DFT results

Compound, Space group, Theory, Result
InLuZn, P-62m, DFT (PBEsol), theoretical density 9.585 g/cc; average distance from each atom to its closest neighbor 2.787 Å; unit cell dimension a 7.073 Å; lattice parameter c 4.260 Å; mean distance between the indium site and the 12 closest atoms 3.072 Å
Lu2Mn3Fe, R-3m, DFT (PBEsol), theoretical density 11.01 g/cc; average distance from each atom to its closest neighbor 2.592 Å; unit cell dimension a 4.869 Å; lattice parameter c 12.58 Å; mean distance between the lutetium site and the 16 closest atoms 2.940 Å
Y2RuPtZn, Imm2, r2SCAN meta-GGA, theoretical density 8.893 g/cc; average distance from each atom to its closest neighbor 2.710 Å; unit cell dimension a 4.128 Å; b 8.312 Å; lattice parameter c 5.871 Å; mean distance between the platinum site and the 10 closest atoms 2.900 Å
Sc2Ni2GeSi, P-6m2, DFT (PBEsol), theoretical density 5.739 g/cc; average distance from each atom to its closest neighbor 2.500 Å; unit cell dimension a 4.062 Å; lattice parameter c 6.238 Å; mean distance between the scandium site and the 12 closest atoms 2.816 Å